Crystal; Symmetry; System; Theory; Remark; Result
amorphous Ga2O3; -; "Ga atom (neighbours O at 1.88, 1.95 and 1.98 Å; nearest metal Ga at 3.16 Å; 1.7 Å from the defect) with the most spin in its sphere at an O vacancy holding one H (charge 0; as H on metal; the missing O was bonded to 3 Ga; nearest metals Ga at 1.7 Å, Ga at 2.5 Å, Ga at 2.7 Å, Ga at 3.2 Å and Ga at 3.7 Å)"; DFT (r2SCAN); "a learned potential made the glass; this form is never the stable one in HSE06"; "s-projected atomic spin population (PAW sphere) 0.244 electrons; p-projected spin density integrated over the atomic PAW sphere 0.126 electrons; local d spin magnetization in the PAW sphere 0.000 electrons"
amorphous In-Ga-Zn oxide (In:Ga:Zn = 5:1:3); -; O atom (of those within 4 Å) whose 1s level changes most at an O vacancy holding two H (charge 0); HSE06 ΔSCF on r2SCAN geometries; "not checked against measurements; a learned potential made the glass; some sites include a lasting rearrangement of the glass"; "mean O 1s binding energy of 6 sites minus that of all O atoms in the defect-free film -0.16 eV; minimum ΔEB(O 1s) over 6 sites, referenced to the mean for O in the defect-free film -0.96 eV; O 1s core-level binding energy shift relative to the O average in the defect-free film (maximum over 6 sites) 0.42 eV; 1-sigma scatter of the oxygen 1s core-electron binding energy shift (ΔCEBE) across 6 sites 0.59 eV"
oxygen interstitial defect in a-In-Zn-O, In/Zn = 5/1; -; at a site where it sits at charge 0 as a peroxide ion, one O bonded to Zn at 2.02 and 2.04 Å and In at 2.26 Å, the other O to In at 2.14 and 2.15 Å; HISS; "a learned potential made the glass; not checked against measurements, and a related check on crystals missed; a single hole may be bound too weakly; one site in one model; includes a lasting rearrangement of the glass"; effective electron correlation energy (U) 0.56 eV
Cu; Fm-3m, no. 225; B atom adsorption on the (111) surface, unreconstructed vicinal (557) surface, close-packed A-type steps (square microfacet), terrace width 12.4 Å, one B per 7.6 Å of step length, B at a mid-terrace fcc hollow site, bound to 3 terrace Cu atoms; RPBE on rescaled PBEsol geometries; not checked against measurements; E − E(most stable terrace site) 0.04 eV
a shorted capacitor of polar (Pca21) Hf0.5Zr0.5O2 (001) between Ti-ended TiN(111) electrodes; -; 8 cation planes thick, ordered alloy, rock-salt TiN strained to fit the film, abrupt single-domain model, polarization counted from cubic fluorite, polarized from bottom to top, with one added O atom between cation planes 6 and 7 from the bottom, one per 79 Å², neutral cell, planes counted from the interface that the polarization points away from; r2SCAN+rVV10; "not checked against measurements; the film became distorted at an interface"; "LDOS at EF (cation plane 7) 0.057 per eV per cation; LDOS at EF (cation plane 8) 0.33 per eV per cation"
amorphous In-Ga-Zn-O (In:Ga:Zn = 10:1:1); -; "O atom (bonded to 4 In; 2.90 Å from the defect) at an O vacancy (charge +2; the missing O was bonded to 4 In; nearest metals In at 2.3 Å, In at 2.5 Å, In at 2.5 Å, In at 3.1 Å and In at 3.6 Å)"; LAK on r2SCAN geometries; "such values missed their lab check; a learned potential made the glass"; ¹⁷O QCC (C_Q) -4.15 MHz
the reaction NH3* → NH2* + H* on Mo(321) precovered with 14.4 NH per nm²; -; 1.11 nm² cell; RPBE//rev-vdW-DF2; "not checked against measurements; the search may have missed a lower arrangement of the layer"; ΔE_rxn (species adsorbed separately) -1.20 eV
amorphous Ga-Zn oxide (Ga:Zn = 1:5); -; "O atom (bonded to 4 Zn; 2.71 Å from the defect) at interstitial H (charge -1; as H on metal; nearest metals Zn at 1.6 Å, Zn at 1.6 Å, Zn at 2.8 Å, Zn at 2.9 Å and Zn at 3.2 Å)"; HSE06 on r2SCAN geometries; "such values missed their lab check; a learned potential made the glass; usually not the lowest form at this charge; includes a lasting rearrangement of the glass; the sign means little, as η is near 1"; ¹⁷O QCC (C_Q) 1.60 MHz
hexagonal La2O3; P-3m1, no. 164; Cu replacing La, charge state -1, total spin 1/2, point group approx. Cs; r2SCAN on HSE06 geometries; -; "combined contribution of all copper atoms to the net spin magnetisation 0.59 electrons; combined contribution of all lanthanum atoms to the net spin magnetisation 0.01 electrons; combined contribution of all oxygen atoms to the net spin magnetisation 0.40 electrons"
an extra Mg atom in amorphous Ru50Zr50; -; relaxed from the largest voids, mean over sites; RPBE on r2SCAN geometries; "the same calculation in r2SCAN missed its lab check; a learned potential made the glass; some hops end in hardly any well; single hops understate the barrier to diffusion"; minimum migration energy for one hop 1.18 eV
2H-WS2 (P63/mmc) substitutionally doped with antimony to 3.7×10²⁰ cm⁻³ (1% of the sulfur sites); -; bulk layered material, ordered neutral dopants, lattice constants fixed at pristine r2SCAN+rVV10 values, SOC neglected; LAK on r2SCAN+rVV10 geometries; not checked against measurements; "EF depth below EV (undoped host in the RBA, same hole density p) 0.277 eV; DOS at the Fermi level in the rigid-band approximation (undoped host, same hole density) 2.1e+21 per eV per cm³"
O vacancy with added 2 F near the interface of SiO2 on relaxed Si0.5Ge0.5(001); -; 0.0 angstroms inside the SiO2 (amorphous) from interface 1; HISS; "one site in one model; not checked against measurements"; "passivation reaction energy relative to F2 molecules, with the Fermi level at Si0.5Ge0.5 midgap (negative if exothermic) -8.55 eV; passivation reaction energy (negative if exothermic) from 2 HF, releasing H2 (Fermi level at mid-gap of Si0.5Ge0.5) -2.47 eV"
the reaction CH3C* → CH3* + C* on Al/Cu-terminated θ-CuAl2(101); -; -; r2SCAN+rVV10//rev-vdW-DF2; the same calculation in rev-vdW-DF2 missed its lab check; forward activation barrier from the adsorbed reactant 1.61 eV
molybdenum carbide (Mo2C); Pbcn, no. 60; Ca diffusing by the vacancy mechanism, on the Mo site, paired with a V_Mo, axes a < c < b, rich limits from the pure elements or spontaneous vacancy formation, competing phases ignored; PBEsol on r2SCAN geometries; "the same calculation in r2SCAN missed its lab check; diffusion in real samples may be far faster"; "activation energy for diffusion including vacancy formation in the molybdenum-rich limit 5.49 eV; activation energy for diffusion including vacancy formation in the carbon-rich limit 5.18 eV"
amorphous Ga-Zn oxide (Ga:Zn = 1:1); -; Ga atom (bonded to 4 O at 1.78 to 1.89 Å), defect-free, quenched sample 8; r2SCAN with semicore states; "such values missed their lab check; a learned potential made the glass"; ⁷¹Ga NMR quadrupolar coupling parameter C_Q -19.0 MHz
Si; Fd-3m; Hf on Si's site at the perfect screw dislocation, Burgers vector 1/2⟨110⟩, line along ⟨110⟩, core structure: glide set, reconstructed with a double period, one defect per 15.4 Å of line; HSE06 on r2SCAN geometries; the same calculation in r2SCAN missed its lab check; "dislocation binding energy for a Fermi level 0.22 eV above the valence band maximum, positive if attractive 1.72 eV; dislocation binding energy for a Fermi level 0.95 eV above the valence band maximum, positive if attractive 1.72 eV"